Computed values

1. Hg2Cd2S3Se (space group #6), I_Se, 1 of 4 replaced: r2SCAN+rVV10 calculated widest band gap in the vicinity of the Fermi level 0.459 eV, calculated E_LUMO − E_HOMO 0.000 eV
2. TlYSeTe (space group #160), Zr_Y, 1 of 7 replaced: HISS calculated E_LUMO − E_HOMO 1.000 eV, net spin magnetisation per cell 1 μB, max. atomic spin moment ms 0.632 μB
3. Al2Ga2Te5Se (space group #1): DFT (PBEsol) direction-averaged hole mass mh (harmonic mean) 0.281 m0, mixing energy relative to GaAlTe3 and GaAlSe3 in the Cc structure 2.158 meV per atom
4. Cd4ZnTe5 (space group I-4), Cl substituting for Te (next to 3 Cd and 1 Zn), 1 in 15: DFT (PBEsol) calculated widest band gap in the vicinity of the Fermi level 0.627 eV, calculated E_LUMO − E_HOMO 0.000 eV; vs observed: Cd0.8Zn0.2Te (alloy, F-43m): optical gap = 1.57 eV (300 K, transmission cut-on energy, optical transmission)
5. Ag2V3SbS6 (space group #189), Va_V^{×}, 36 atoms/cell: MS0 near-Fermi-level density of states (DOS, window half-width ≈ 0.4 eV) 0.459 states/eV per atom
6. Ni2MgP2 (space group #139), (100) surface plane, t_film = 7.6 Å: r2SCAN meta-GGA workfunction 4.45 eV
7. MnIr4 (space group I4/m): PBEsol+SOC (remark: not the ground state) total magnetic moment per atom 0.54 μ_B/atom
8. Hf3TaMn2Au18 (space group I4mm): N12 (remark: doubtful: it includes the strain energy of another functional's geometry) E_form 0.01 eV per atom
9. AlHg2KS4 (space group #23), Vac_K^{×}, 32-atom cell, chemical potentials of the pure elements: r2SCAN meta-GGA energy of formation 4.54 eV
10. AlGa3Ba, film with its surfaces parallel to the (100) planes, thickness ≈ 11 Å, In substituted for the outermost Al: r2SCAN meta-GGA calculated band gap Eg 0.00 eV
11. CoAgCu3 (space group I4mm), Pt substituting for Cu (next to 4 Ag, 4 Co and 4 Cu), 1 in 15: DFT (PBEsol) cell parameter a 2.623 Å, lattice constant c 18.09 Å, average distance from the dopant site to its 12 nearest neighbors 2.663 Å, lattice volume change on a per-atom basis 1.397 %
12. Ag4Al3 (space group Immm), (100) surface, 7.6 Å film: r2SCAN meta-GGA nearest-neighbor distance averaged over all atoms 2.714 Å, z_max − z_min of the slab's atomic positions 6.036 Å, minimum atomic pair distance r_min 2.680 Å
13. Mg2SeCl2 (space group #164): MACE-MPA-0+D3(BJ) (machine-learned potential) G_VRH 23.87 GPa, modulus of elasticity (Hill average) 56.37 GPa, C11 88.86 GPa, C12 23.87 GPa, C13 7.05 GPa, C33 38.83 GPa
14. AgAuSc (space group #107), (110) surface plane, t_film = 5.0 Å: TM calculated band gap Eg 0.00 eV
15. Ca3Cu3Ga6Sn2Si (space group C2): PET-OMAD-S (machine-learned potential) (remark: doubtful: the cell and its end members may not have kept one structure) mixing energy relative to CaCuGa2Si and CaCuGa2Sn in the Imm2 structure 1.258 meV per atom
16. Sn2OF5 (space group #12): HSE06 hybrid DFT calculated widest band gap in the vicinity of the Fermi level 3.536 eV, calculated E_LUMO − E_HOMO 3.536 eV
17. AlIn2N3 (space group #186), Ga_Al, 1 of 8 replaced: r2SCAN meta-GGA substitutional energy 1.70 eV
18. Au2BaP4 (space group #70), Sn_P, 1 of 16 replaced: r2SCAN+rVV10 substitutional energy 1.23 eV
19. W3NbSe7Te (space group #156): PBEsol+DMFT maximum long-time d-shell magnetic moment in the paramagnetic phase 0.238 μB, largest unscreened (instantaneous) d-shell local moment 1.711 μB
20. MgPb2Se3 (space group P-3m1), (10-10) surface, 7.2 Å film: WC electron affinity 3.76 eV
21. Ra2TeH2 (space group I4/mmm), (101) surface, 12.7 Å film: DFT (PBEsol) electron affinity 0.91 eV
22. Sn5Ge3Si4 (space group #6), Vac_Sn^{×} (site 2 of 5), 24 atoms/cell: DFT (PBEsol) near-Fermi-level density of states (DOS, window half-width ≈ 0.4 eV) 0.271 states/eV per atom
23. cesium hexafluoroaurate (space group #148): r2SCAN+SOC calculated band gap Eg 2.81 eV
24. yttrium tetraboride (space group #127), Ta_Y, 1 of 8 replaced: r2SCAN meta-GGA cell parameter a 7.059 Å, lattice constant c 4.000 Å, average distance from the dopant site to its 18 nearest neighbors 2.809 Å, lattice volume change on a per-atom basis -1.681 %